Computed values

Ta₂B(001)/BaZrO₃(100); r2SCAN+rVV10 with HSE06 band edges (remark: this method failed a lab check: a barrier's change between two metals on one substrate); electron barrier 1.06 eV; hole barrier 3.62 eV
P4/mmm TiAlN2(001) [rock salt (100)] on Fm-3m NaF(100); r2SCAN+rVV10 with HSE06 band edges (remark: this method failed a lab check: a barrier's change between two metals on one substrate); electron barrier 1.18 eV; hole barrier 7.66 eV
HfSiS(001)/ZnGa₂S₄(100); r2SCAN+rVV10 with HSE06 band edges (remark: this method failed a lab check: a barrier's change between two metals on one substrate); electron barrier 0.449 eV; hole barrier 3.12 eV
Au(110)/ZnPdF₆(123̄2), lattice match 2; r2SCAN+rVV10 with HSE06 band edges (remark: this method failed a lab check: a barrier's change between two metals on one substrate); electron barrier 0.704 eV; hole barrier 3.20 eV
ZrTe₃(001)/monoclinic HfO₂(111); r2SCAN+rVV10 with HSE06 band edges (remark: this method failed a lab check: a barrier's change between two metals on one substrate); electron barrier 3.28 eV; hole barrier 2.39 eV
C₄₉-TiSi₂ in contact with ZnS(110); r2SCAN with HSE06 band edges (remark: this method failed a lab check: a barrier's change between two contacts on one III–V crystal; this method failed a lab check: a barrier's change between two nitrides or other such compounds on Si or Ge); electron barrier 1.29 eV; hole barrier 2.07 eV
W(110)/ZrSiO₄(101) stack; r2SCAN+rVV10 with HSE06 band edges; electron barrier 2.22 eV
Zr₂Si(101)/CaF₂(110); r2SCAN+rVV10 with HSE06 band edges (remark: this method failed a lab check: a barrier's change between two metals on one substrate); electron barrier 2.32 eV; hole barrier 7.17 eV
TmIn₃(100)/AlN(101̄0); r2SCAN+rVV10 with HSE06 band edges (remark: this method failed a lab check: a barrier's change between two metals on one substrate; 4f levels left out); electron barrier 2.16 eV; hole barrier 3.48 eV
Ag(110)/GaF₃(101̄4); r2SCAN+rVV10 with HSE06 band edges (remark: this method failed a lab check: a barrier's change between two metals on one substrate); electron barrier 0.250 eV; hole barrier 7.51 eV
Er₃Si₅ in contact with InAs(001); r2SCAN with HSE06 band edges (remark: this method failed a lab check: a barrier's change between two contacts on one III–V crystal; this method failed a lab check: a barrier's change between two nitrides or other such compounds on Si or Ge; 4f levels left out); electron barrier -0.532 eV; hole barrier 0.781 eV
Pt₆Si₅(001)/tetragonal ZrO₂(101); r2SCAN+rVV10 with HSE06 band edges (remark: this method failed a lab check: a barrier's change between two metals on one substrate); electron barrier 1.84 eV; hole barrier 3.86 eV
Rh on Cd2SeTe(110); r2SCAN with HSE06 band edges (remark: this method failed a lab check: a barrier's change between two contacts on one III–V crystal; this method failed a lab check: a barrier's change between two nitrides or other such compounds on Si or Ge); electron barrier -0.150 eV; hole barrier 1.25 eV
ScPt₃(100)/rhombohedral Al₂O₃(0001), lattice match 2; r2SCAN+rVV10 with HSE06 band edges (remark: this method failed a lab check: a barrier's change between two metals on one substrate); electron barrier 4.38 eV; hole barrier 3.82 eV
Pm-3m YPt3(100) on Pm-3m BaZrO3(100); r2SCAN+rVV10 with HSE06 band edges (remark: this method failed a lab check: a barrier's change between two metals on one substrate); electron barrier 1.17 eV; hole barrier 3.51 eV
Zn on CdSe(10-10); r2SCAN with HSE06 band edges (remark: this method failed a lab check: a barrier's change between two contacts on one III–V crystal; this method failed a lab check: a barrier's change between two nitrides or other such compounds on Si or Ge); electron barrier -0.118 eV; hole barrier 1.53 eV
V₃B₄(001)/BaSnO₃(100); r2SCAN+rVV10 with HSE06 band edges (remark: this method failed a lab check: a barrier's change between two metals on one substrate); electron barrier -0.869 eV; hole barrier 3.45 eV
Ir₂Si in contact with SiGe(001); r2SCAN with HSE06 band edges; electron barrier 0.772 eV; hole barrier 0.262 eV
Pt(111)/PbF₂(111); r2SCAN+rVV10 with HSE06 band edges (remark: this method failed a lab check: a barrier's change between two metals on one substrate); electron barrier 3.12 eV; hole barrier 2.31 eV
Fm-3m Ir(110) on F-43m ZnS(110); r2SCAN+rVV10 with HSE06 band edges (remark: this method failed a lab check: a barrier's change between two metals on one substrate); electron barrier 1.30 eV; hole barrier 2.10 eV
Tl on ZnS(001); r2SCAN with HSE06 band edges (remark: this method failed a lab check: a barrier's change between two contacts on one III–V crystal; this method failed a lab check: a barrier's change between two nitrides or other such compounds on Si or Ge); electron barrier 1.95 eV; hole barrier 1.41 eV
1L WSi₂N₄/RhTe₂; r2SCAN+rVV10 with HSE06 band edges (remark: this method failed a lab check: a barrier's change between two contacts, against spectra); electron barrier 2.04 eV; hole barrier 0.658 eV
BaAg₅(0001)/BaF₂(111); r2SCAN+rVV10 with HSE06 band edges (remark: this method failed a lab check: a barrier's change between two metals on one substrate); electron barrier 2.19 eV; hole barrier 6.64 eV
bcc W(100)/AlSb(100), lattice match 2; r2SCAN+rVV10 with HSE06 band edges (remark: this method failed a lab check: a barrier's change between two metals on one substrate); electron barrier 0.511 eV; hole barrier 1.04 eV